DFT results

GGA-PBEsol gives a neutral missing Hf atom in trigonal Hf1 N1 Sc1 in P3m1 (27-site supercell, all Δμ = 0 relative to the elemental phases) a formation energy E_f of 3.53 eV.
r²SCAN gives a neutral missing Cd atom (site 4 of 4) in monoclinic Cd4 Hg2 Se5 Te1 in Cm (36-site supercell, all Δμ = 0 relative to the elemental phases) (remark: doubtful) a formation energy E_f of 3.17 eV.
r²SCAN gives a neutral missing Ba atom in rhombohedral Ba1 Cr2 O8 Zn1 in R-3 (48-site supercell, all Δμ = 0 relative to the elemental phases) a formation energy E_f of 11.64 eV.
SevenNet-l3i5 (machine-learned potential) gives a neutral Rh vacancy (5-fold site) in SrRh6Ge3Si in P-6m2 (33-atom cell, from the pure elements) a formation energy E_f of 1.42 eV.
HSE predicts that a neutral missing O atom (site 2 of 7) in monoclinic In1 Li1 O7 P2 in P21 (44-site supercell, all Δμ = 0 relative to the elemental phases) has a formation energy E_f of 4.47 eV.
r²SCAN predicts that a neutral missing B atom in hexagonal B2 Ir3 Lu1 in P6/mmm (36-site supercell, all Δμ = 0 relative to the elemental phases) has a formation energy E_f of 0.54 eV.
DFT-LDA gives a neutral Hg vacancy (next to 1 Se and 3 Te) in Hg2ZnSeTe2 in P3m1 (24-atom cell, from the pure elements) (remark: doubtful) a formation energy E_f of 0.97 eV.
DFT-LDA predicts that a neutral missing Mg atom (site 5 of 7) in orthorhombic Ga1 Mg14 Sn1 in Amm2 (32-site supercell, all Δμ = 0 relative to the elemental phases) (remark: doubtful: it includes the strain energy of another functional's geometry) has a formation energy E_f of 0.73 eV.